{"compound": "O2_ads → 2 O_ads on Rh(111) (CO precoverage = 9.9 nm⁻²)", "system": "surface cell area 1.01 nm²", "method": "harmonic transition-state theory on rev-vdW-DF2", "remark": "this method missed its lab check on clean surfaces' barriers", "log10 of the forward rate constant in s⁻¹ (200 °C)": 11.3, "log10 of the forward rate constant in s⁻¹ (300 °C)": 11.6, "log10 of the forward rate constant in s⁻¹ (400 °C)": 11.8, "log10 of the backward rate constant in s⁻¹ (300 °C, per site at unit coverages)": -7.5}